{"compound": "TiSi2", "space_group": "#70", "system": "vacancy-mediated Ni diffusion, occupying the Ti lattice site, associated with a missing Ti atom, lattice constants in the order c > b > a", "method": "r2SCAN", "remark": "this method missed its lab check; an upper bound; may be too low, as another hop didn't converge", "diffusion activation energy at constant vacancy concentration [eV]": 3.63}
{"compound": "NiAl", "space_group": "#221", "system": "vacancy-mediated Au diffusion, on the Al sublattice, in a pair with one Al vacancy", "method": "RPBE on r2SCAN geometries", "remark": "the same calculation in r2SCAN missed its lab check", "diffusion activation energy at constant vacancy concentration [eV]": 1.91}
{"compound": "CuAl2", "space_group": "I4/mcm", "system": "Li migration by the vacancy mechanism, on Al's site, paired with a vacancy of Al", "method": "RPBE on r2SCAN geometries", "remark": "the same calculation in r2SCAN missed its lab check; an upper bound", "diffusion activation energy at constant vacancy concentration [eV]": 0.45}